Relaxed structures from a DFT study of the reaction Mo(CO)6 → Mo(CO)5* + CO* (dissociative adsorption) on bare Ta(110)

They can include metastable forms and reference structures, such as a clean host or a free molecule. Learned potentials proposed many of the starting structures, and made any amorphous part.

A slab (C6MoO6Ta64), relaxed in r2SCAN+rVV10 with the first 32 atoms held:
77
Lattice="11.4097 0 0 -3.8032 10.7572 0 0 0 27.5" pbc="T T F"
Ta 0.951 1.345 6
Ta 3.803 1.345 6
Ta 6.656 1.345 6
Ta 9.508 1.345 6
Ta 0 4.034 6
Ta 2.852 4.034 6
Ta 5.705 4.034 6
Ta 8.557 4.034 6
Ta -0.951 6.723 6
Ta 1.902 6.723 6
Ta 4.754 6.723 6
Ta 7.606 6.723 6
Ta -1.902 9.412 6
Ta 0.951 9.412 6
Ta 3.803 9.412 6
Ta 6.656 9.412 6
Ta 0 0 8.329
Ta 2.852 0 8.329
Ta 5.705 0 8.329
Ta 8.557 0 8.329
Ta -0.951 2.689 8.329
Ta 1.902 2.689 8.329
Ta 4.754 2.689 8.329
Ta 7.606 2.689 8.329
Ta -1.902 5.379 8.329
Ta 0.951 5.379 8.329
Ta 3.803 5.379 8.329
Ta 6.656 5.379 8.329
Ta -2.852 8.068 8.329
Ta 0 8.068 8.329
Ta 2.852 8.068 8.329
Ta 5.705 8.068 8.329
Ta 3.802 1.346 10.648
Ta 6.68 1.374 10.627
Ta 9.537 1.385 10.623
Ta 0 4.034 10.62
Ta 1.873 6.683 10.623
Ta 4.73 6.694 10.627
Ta 7.608 6.722 10.648
Ta 0.931 9.38 10.627
Ta 3.803 9.413 10.636
Ta 6.675 9.445 10.627
Ta 0.959 1.346 10.665
Ta 2.854 4.026 10.665
Ta 5.705 4.034 10.686
Ta 8.556 4.042 10.665
Ta -0.959 6.722 10.665
Ta -1.902 9.413 10.685
Ta 2.853 0.054 12.932
Ta 8.632 0.106 12.928
Ta -0.926 2.724 12.888
Ta 1.871 2.71 12.911
Ta 4.702 2.671 12.932
Ta 0.926 5.344 12.888
Ta -1.871 5.358 12.911
Ta 6.707 5.397 12.932
Ta 2.777 7.962 12.928
Ta 8.557 8.014 12.932
Ta 5.693 8.076 12.886
Ta 1.913 10.749 12.885
Ta 7.59 2.698 12.988
Ta 3.819 5.37 12.988
Ta -0.014 8.079 12.988
Ta -3.789 10.746 12.988
C 7.199 0.823 14.288
O 6.114 1.694 14.348
O 5.295 6.374 14.348
C 4.21 7.245 14.288
O 7.166 9.02 14.348
C 1.623 9.074 14.287
O 0.441 9.806 14.348
C 5.983 9.752 14.287
Mo 3.802 9.413 15.044
C 4.926 8.62 16.498
C 2.679 10.206 16.497
O 5.592 8.15 17.303
O 2.013 10.675 17.303

A slab (C6MoO6Ta64), relaxed in r2SCAN+rVV10 with the first 32 atoms held:
77
Lattice="11.4097 0 0 -3.8032 10.7572 0 0 0 27.5" pbc="T T F"
Ta 0.951 1.345 6
Ta 3.803 1.345 6
Ta 6.656 1.345 6
Ta 9.508 1.345 6
Ta 0 4.034 6
Ta 2.852 4.034 6
Ta 5.705 4.034 6
Ta 8.557 4.034 6
Ta -0.951 6.723 6
Ta 1.902 6.723 6
Ta 4.754 6.723 6
Ta 7.606 6.723 6
Ta -1.902 9.412 6
Ta 0.951 9.412 6
Ta 3.803 9.412 6
Ta 6.656 9.412 6
Ta 0 0 8.329
Ta 2.852 0 8.329
Ta 5.705 0 8.329
Ta 8.557 0 8.329
Ta -0.951 2.689 8.329
Ta 1.902 2.689 8.329
Ta 4.754 2.689 8.329
Ta 7.606 2.689 8.329
Ta -1.902 5.379 8.329
Ta 0.951 5.379 8.329
Ta 3.803 5.379 8.329
Ta 6.656 5.379 8.329
Ta -2.852 8.068 8.329
Ta 0 8.068 8.329
Ta 2.852 8.068 8.329
Ta 5.705 8.068 8.329
Ta 3.805 1.345 10.646
Ta 6.656 1.345 10.642
Ta 9.508 1.345 10.648
Ta -0.002 4.032 10.644
Ta 5.705 4.034 10.647
Ta 8.557 4.034 10.642
Ta 7.606 6.722 10.646
Ta 3.804 9.415 10.644
Ta 0.955 1.339 10.652
Ta 2.848 4.038 10.651
Ta -0.948 6.729 10.663
Ta 1.895 6.728 10.651
Ta 4.749 6.726 10.651
Ta -1.896 9.409 10.656
Ta 0.946 9.407 10.664
Ta 6.663 9.41 10.653
Ta 2.849 0.012 12.877
Ta 8.556 0.003 12.891
Ta 11.393 0.012 12.891
Ta 1.902 2.69 12.89
Ta 4.757 2.692 12.89
Ta 7.607 2.69 12.879
Ta 10.456 2.689 12.891
Ta -1.898 5.384 12.865
Ta 0.957 5.367 12.866
Ta 3.819 5.368 12.888
Ta 6.654 5.374 12.891
Ta 2.865 8.066 12.865
Ta 5.704 8.067 12.89
Ta 8.546 8.067 12.877
Ta 1.899 10.754 12.862
Ta -0.004 8.068 13.068
O 0.065 8.041 15.333
C 0.574 7.747 16.336
O 1.947 4.25 16.914
O 4.321 8.169 16.889
C 1.784 5.309 17.296
C 3.308 7.824 17.276
Mo 1.482 7.218 18.034
C -0.325 6.626 18.821
C 1.192 9.111 18.784
O 1.028 10.163 19.19
O -1.33 6.306 19.251
C 2.439 6.654 19.793
O 2.96 6.344 20.756

A slab (C6MoO6Ta64), relaxed in r2SCAN+rVV10 with the first 32 atoms held:
77
Lattice="11.4097 0 0 -3.8032 10.7572 0 0 0 27.5" pbc="T T F"
Ta 0.951 1.345 6
Ta 3.803 1.345 6
Ta 6.656 1.345 6
Ta 9.508 1.345 6
Ta 0 4.034 6
Ta 2.852 4.034 6
Ta 5.705 4.034 6
Ta 8.557 4.034 6
Ta -0.951 6.723 6
Ta 1.902 6.723 6
Ta 4.754 6.723 6
Ta 7.606 6.723 6
Ta -1.902 9.412 6
Ta 0.951 9.412 6
Ta 3.803 9.412 6
Ta 6.656 9.412 6
Ta 0 0 8.329
Ta 2.852 0 8.329
Ta 5.705 0 8.329
Ta 8.557 0 8.329
Ta -0.951 2.689 8.329
Ta 1.902 2.689 8.329
Ta 4.754 2.689 8.329
Ta 7.606 2.689 8.329
Ta -1.902 5.379 8.329
Ta 0.951 5.379 8.329
Ta 3.803 5.379 8.329
Ta 6.656 5.379 8.329
Ta -2.852 8.068 8.329
Ta 0 8.068 8.329
Ta 2.852 8.068 8.329
Ta 5.705 8.068 8.329
Ta 6.664 1.366 10.59
Ta 9.493 1.35 10.645
Ta 0.014 4.031 10.618
Ta 8.602 4.063 10.6
Ta -0.942 6.725 10.62
Ta 1.93 6.739 10.642
Ta 4.767 6.705 10.646
Ta 7.611 6.744 10.616
Ta -1.932 9.431 10.65
Ta 0.902 9.38 10.594
Ta 6.633 9.436 10.649
Ta 3.783 1.347 10.66
Ta 0.936 1.352 10.681
Ta 2.869 4.036 10.683
Ta 5.73 4.028 10.692
Ta 3.768 9.399 10.726
Ta -2.825 8.062 12.85
Ta 1.761 10.741 12.822
Ta 2.686 0.067 12.92
Ta -0.953 2.707 12.851
Ta 7.681 2.796 12.9
Ta 4.029 5.237 12.913
Ta -1.841 5.418 12.887
Ta 0.954 5.417 12.871
Ta 6.822 5.442 12.911
Ta 5.784 8.021 12.887
Ta -0.038 8.052 12.925
Ta 11.325 0.026 12.994
Ta 1.881 2.714 12.962
Ta 8.427 0.145 13.058
Ta 4.822 2.612 13.061
Ta 2.917 7.977 13.314
C 6.661 1.207 14.185
C 2.517 6.186 14.182
C 1.447 9.17 14.304
O 5.955 9.611 14.29
O 0.209 9.799 14.262
C 4.582 9.135 14.441
O 2.453 4.889 14.492
O 6.388 2.516 14.569
Mo 3.08 10.109 15.325
C 8.028 0.61 16.462
C 3.176 8.628 16.774
O 8.634 1.367 17.068
O 3.281 7.797 17.546

A slab (C6MoO6Ta64), relaxed in r2SCAN+rVV10 with the first 32 atoms held:
77
Lattice="11.4097 0 0 -3.8032 10.7572 0 0 0 27.5" pbc="T T F"
Ta 0.951 1.345 6
Ta 3.803 1.345 6
Ta 6.656 1.345 6
Ta 9.508 1.345 6
Ta 0 4.034 6
Ta 2.852 4.034 6
Ta 5.705 4.034 6
Ta 8.557 4.034 6
Ta -0.951 6.723 6
Ta 1.902 6.723 6
Ta 4.754 6.723 6
Ta 7.606 6.723 6
Ta -1.902 9.412 6
Ta 0.951 9.412 6
Ta 3.803 9.412 6
Ta 6.656 9.412 6
Ta 0 0 8.329
Ta 2.852 0 8.329
Ta 5.705 0 8.329
Ta 8.557 0 8.329
Ta -0.951 2.689 8.329
Ta 1.902 2.689 8.329
Ta 4.754 2.689 8.329
Ta 7.606 2.689 8.329
Ta -1.902 5.379 8.329
Ta 0.951 5.379 8.329
Ta 3.803 5.379 8.329
Ta 6.656 5.379 8.329
Ta -2.852 8.068 8.329
Ta 0 8.068 8.329
Ta 2.852 8.068 8.329
Ta 5.705 8.068 8.329
Ta 0.935 1.358 10.623
Ta 3.805 1.354 10.627
Ta -0.001 4.022 10.611
Ta 2.861 4.03 10.645
Ta 5.735 4.035 10.635
Ta 1.919 6.728 10.63
Ta 4.748 6.704 10.641
Ta 7.624 6.706 10.637
Ta -1.902 9.414 10.643
Ta 6.647 9.427 10.628
Ta 6.667 1.339 10.683
Ta 9.489 1.34 10.66
Ta 8.576 4.031 10.651
Ta -0.931 6.722 10.666
Ta 0.943 9.407 10.676
Ta 3.791 9.393 10.701
Ta 4.759 2.739 12.823
Ta 2.76 0.09 12.85
Ta 11.367 0.052 12.923
Ta -0.953 2.701 12.876
Ta 1.886 2.686 12.886
Ta 7.633 2.721 12.889
Ta -1.812 5.349 12.935
Ta 1.023 5.323 12.873
Ta 6.804 5.311 12.903
Ta 3.851 5.367 12.935
Ta -2.832 8.028 12.88
Ta 5.779 8.031 12.897
Ta -0.146 8.171 12.918
Ta 5.524 0.102 13.084
Ta 4.695 10.716 13.092
Ta 2.806 8.019 13.239
C 1.289 7.075 14.181
O 5.397 6.158 14.264
O 7.376 9.089 14.255
C 6.125 9.717 14.38
O 0.098 6.591 14.503
C 4.439 7.164 14.45
C 3.044 9.966 14.526
O 2.017 10.667 15.035
Mo 4.567 8.886 15.45
C 6.04 7.989 16.577
O 6.864 7.475 17.179
C 3.474 9.065 17.214
O 2.847 9.194 18.157

A slab (C6MoO6Ta64), relaxed in r2SCAN+rVV10 with the first 32 atoms held:
77
Lattice="11.4097 0 0 -3.8032 10.7572 0 0 0 27.5" pbc="T T F"
Ta 0.951 1.345 6
Ta 3.803 1.345 6
Ta 6.656 1.345 6
Ta 9.508 1.345 6
Ta 0 4.034 6
Ta 2.852 4.034 6
Ta 5.705 4.034 6
Ta 8.557 4.034 6
Ta -0.951 6.723 6
Ta 1.902 6.723 6
Ta 4.754 6.723 6
Ta 7.606 6.723 6
Ta -1.902 9.412 6
Ta 0.951 9.412 6
Ta 3.803 9.412 6
Ta 6.656 9.412 6
Ta 0 0 8.329
Ta 2.852 0 8.329
Ta 5.705 0 8.329
Ta 8.557 0 8.329
Ta -0.951 2.689 8.329
Ta 1.902 2.689 8.329
Ta 4.754 2.689 8.329
Ta 7.606 2.689 8.329
Ta -1.902 5.379 8.329
Ta 0.951 5.379 8.329
Ta 3.803 5.379 8.329
Ta 6.656 5.379 8.329
Ta -2.852 8.068 8.329
Ta 0 8.068 8.329
Ta 2.852 8.068 8.329
Ta 5.705 8.068 8.329
Ta 0.969 1.336 10.611
Ta 9.556 1.409 10.591
Ta -0.009 4.044 10.64
Ta 2.823 3.973 10.593
Ta 5.685 4.004 10.618
Ta 8.557 4.062 10.628
Ta 1.86 6.668 10.618
Ta 7.603 6.77 10.633
Ta 3.823 9.44 10.612
Ta 3.819 1.309 10.661
Ta 6.687 1.334 10.71
Ta -0.967 6.732 10.682
Ta 4.732 6.741 10.681
Ta -1.904 9.407 10.662
Ta 0.955 9.395 10.654
Ta 6.659 9.452 10.673
Ta 0.07 0.043 12.931
Ta 8.72 0.234 12.903
Ta 1.896 2.62 12.889
Ta -0.875 2.722 12.92
Ta 7.687 2.812 12.917
Ta 3.688 5.18 12.903
Ta 6.609 5.406 12.882
Ta 9.45 5.369 12.931
Ta 2.77 7.954 12.912
Ta -0.015 8.092 12.946
Ta -0.953 10.744 12.928
Ta 4.77 2.631 12.963
Ta 0.88 5.336 12.999
Ta 8.493 8.076 12.993
Ta 5.635 8.254 13.033
Ta 1.914 10.687 13.005
C 3.696 9.438 13.944
O 6.23 3.645 14.344
C 5.146 4.511 14.275
C 2.58 6.273 14.323
C 6.818 7.093 14.306
O 8.033 6.411 14.379
O 1.388 6.984 14.409
O 3.509 10.663 14.504
Mo 4.746 6.479 15.05
C 5.913 5.726 16.478
C 3.673 7.373 16.547
O 6.592 5.259 17.274
O 3.033 7.843 17.368

A slab (C6MoO6Ta64), relaxed in r2SCAN+rVV10 with the first 32 atoms held:
77
Lattice="11.4097 0 0 -3.8032 10.7572 0 0 0 27.5" pbc="T T F"
Ta 0.951 1.345 6
Ta 3.803 1.345 6
Ta 6.656 1.345 6
Ta 9.508 1.345 6
Ta 0 4.034 6
Ta 2.852 4.034 6
Ta 5.705 4.034 6
Ta 8.557 4.034 6
Ta -0.951 6.723 6
Ta 1.902 6.723 6
Ta 4.754 6.723 6
Ta 7.606 6.723 6
Ta -1.902 9.412 6
Ta 0.951 9.412 6
Ta 3.803 9.412 6
Ta 6.656 9.412 6
Ta 0 0 8.329
Ta 2.852 0 8.329
Ta 5.705 0 8.329
Ta 8.557 0 8.329
Ta -0.951 2.689 8.329
Ta 1.902 2.689 8.329
Ta 4.754 2.689 8.329
Ta 7.606 2.689 8.329
Ta -1.902 5.379 8.329
Ta 0.951 5.379 8.329
Ta 3.803 5.379 8.329
Ta 6.656 5.379 8.329
Ta -2.852 8.068 8.329
Ta 0 8.068 8.329
Ta 2.852 8.068 8.329
Ta 5.705 8.068 8.329
Ta 9.508 1.345 10.62
Ta -0.029 3.993 10.622
Ta 2.828 4.005 10.627
Ta 5.707 4.033 10.648
Ta -0.97 6.691 10.628
Ta 1.902 6.723 10.635
Ta 4.773 6.756 10.627
Ta -1.903 9.414 10.648
Ta 0.975 9.442 10.627
Ta 3.832 9.454 10.623
Ta 0.952 1.337 10.665
Ta 3.803 1.345 10.685
Ta 6.654 1.353 10.665
Ta 8.549 4.032 10.665
Ta 7.606 6.723 10.686
Ta 6.664 9.414 10.665
Ta 8.582 0.035 12.889
Ta 11.379 0.022 12.911
Ta 4.805 2.708 12.932
Ta 7.637 2.668 12.911
Ta 10.434 2.655 12.889
Ta 0.876 5.273 12.927
Ta 6.655 5.324 12.932
Ta 3.792 5.387 12.885
Ta -2.852 8.123 12.932
Ta 0.011 8.06 12.886
Ta 2.927 8.174 12.928
Ta -1.002 10.739 12.932
Ta 5.689 0.009 12.988
Ta 1.917 2.681 12.988
Ta 9.494 5.39 12.988
Ta 5.718 8.056 12.988
O 3.393 3.685 14.347
C 2.309 4.556 14.288
O 5.264 6.33 14.348
C -0.278 6.384 14.287
O -1.46 7.116 14.349
C 4.08 7.061 14.287
C 1.495 8.891 14.288
O 0.41 9.762 14.348
Mo 1.903 6.721 15.043
C 3.027 5.93 16.496
C 0.782 7.51 16.501
O 3.692 5.461 17.302
O 0.118 7.976 17.31

A slab (C6MoO6Ta64), relaxed in r2SCAN+rVV10 with the first 32 atoms held:
77
Lattice="11.4097 0 0 -3.8032 10.7572 0 0 0 27.5" pbc="T T F"
Ta 0.951 1.345 6
Ta 3.803 1.345 6
Ta 6.656 1.345 6
Ta 9.508 1.345 6
Ta 0 4.034 6
Ta 2.852 4.034 6
Ta 5.705 4.034 6
Ta 8.557 4.034 6
Ta -0.951 6.723 6
Ta 1.902 6.723 6
Ta 4.754 6.723 6
Ta 7.606 6.723 6
Ta -1.902 9.412 6
Ta 0.951 9.412 6
Ta 3.803 9.412 6
Ta 6.656 9.412 6
Ta 0 0 8.329
Ta 2.852 0 8.329
Ta 5.705 0 8.329
Ta 8.557 0 8.329
Ta -0.951 2.689 8.329
Ta 1.902 2.689 8.329
Ta 4.754 2.689 8.329
Ta 7.606 2.689 8.329
Ta -1.902 5.379 8.329
Ta 0.951 5.379 8.329
Ta 3.803 5.379 8.329
Ta 6.656 5.379 8.329
Ta -2.852 8.068 8.329
Ta 0 8.068 8.329
Ta 2.852 8.068 8.329
Ta 5.705 8.068 8.329
Ta 3.805 1.345 10.646
Ta 6.656 1.345 10.642
Ta 9.508 1.345 10.648
Ta -0.002 4.032 10.644
Ta 5.705 4.034 10.647
Ta 8.557 4.034 10.642
Ta 7.606 6.722 10.646
Ta 3.804 9.415 10.644
Ta 0.956 1.339 10.652
Ta 2.848 4.038 10.651
Ta -0.948 6.729 10.663
Ta 1.895 6.728 10.651
Ta 4.749 6.726 10.651
Ta -1.896 9.409 10.656
Ta 0.946 9.407 10.664
Ta 6.663 9.41 10.653
Ta 2.849 0.011 12.877
Ta 8.556 0.003 12.89
Ta 11.393 0.012 12.891
Ta 1.902 2.69 12.89
Ta 4.757 2.692 12.89
Ta 7.607 2.69 12.879
Ta 10.456 2.689 12.891
Ta -1.899 5.383 12.865
Ta 0.957 5.366 12.866
Ta 3.819 5.368 12.888
Ta 6.654 5.375 12.891
Ta 2.866 8.066 12.865
Ta 5.704 8.067 12.891
Ta 8.546 8.067 12.877
Ta 1.899 10.754 12.862
Ta -0.004 8.068 13.068
O 0.066 8.037 15.332
C 0.573 7.745 16.337
O 1.968 4.258 16.922
O 4.317 8.191 16.896
C 1.799 5.318 17.301
C 3.305 7.843 17.282
Mo 1.481 7.224 18.037
C -0.315 6.605 18.824
C 1.163 9.113 18.788
O 0.981 10.161 19.197
O -1.315 6.265 19.252
C 2.442 6.675 19.799
O 2.965 6.377 20.765
